crystal  space group  system  method  result
InAlPAs  Pmm2  +2% uniaxial strain along [100]  PBEsol  longest distance from As to its first shell of neighbours 2.611 Å; mean transverse strain -0.565 %
Ga4As3Bi  Pmm2  at 6 GPa  PBEsol  longest distance from As to its first shell of neighbours 2.420 Å; change in volume -7.908 %
In4P3As  Amm2  +2% uniaxial strain along [001]  PBEsol  longest distance from As to its first shell of neighbours 2.617 Å; mean transverse strain -0.697 %
VAsCl  Amm2  -  PBE+D3(BJ)  longest distance from As to its first shell of neighbours 2.593 Å
In3GaSbAs3  Pmm2  +1% biaxial strain in the (001) plane  r2SCAN  longest distance from As to its first shell of neighbours 2.662 Å; strain normal to the (001) plane -1.012 %
GaAlNAs  Pmm2  +0.75% uniaxial strain along [100]  r2SCAN  longest distance from As to its first shell of neighbours 2.378 Å; mean transverse strain -0.234 %
Al7Ga2P3As6  Cm  -1.5% uniaxial strain along [100]  PBEsol  longest distance from As to its first shell of neighbours 2.455 Å; mean transverse strain 0.390 %
Y4BiAsO4  C2/m  -3% uniaxial strain along [010]  PBEsol  longest distance from As to its first shell of neighbours 3.846 Å; mean transverse strain 1.064 %